Computed values

cubic Mg2Sn(110) surface, 11.9 Å slab by r²SCAN -> ionization potential 3.90 eV